Simulation summary

BaAl2Ge2 (P-3m1) / r2SCAN / compression modulus 57 GPa
dichromium carbide (Cr2C) (Pbcn) / PBEsol / density ρ 6.74 g/cc / decomposition energy ΔEd (compound minus competing phases) 32 meV/atom / total DOS at the Fermi energy 0.82 per eV per atom
Cu3Mn3O8 (P4_32_12) / r2SCAN+U / calculated smallest direct band-gap energy Eg,dir 0.45 eV
NiRh6Ga5 (Immm), (001) surface / r2SCAN / electron work function 4.87 eV
Bi3Te4 (R-3m) / r2SCAN+rVV10 / E_form -0.19 eV per atom
TiVO3(10-14) (R3c) / r2SCAN (remark: may be polar) / E_surf 1.71 J/m2
PtVO4 (I4_1md) / r2SCAN / E_form -1.65 eV per atom
Ca4NH5 (Immm) / r2SCAN+rVV10 / E_form -0.75 eV per atom
Ni3Cu2Ga (P4/mmm) / r2SCAN / calculated E_gap 0.00 eV
Sr2Bi2Se5 (P-3m1) / HSE06 / calculated E_gap 1.24 eV
ErMnAl (Imma) / r2SCAN / shear modulus G 54 GPa / Young's modulus of elasticity 131 GPa
TaNiP (Pnma) / r2SCAN / shear modulus G 106 GPa / Young's modulus of elasticity 277 GPa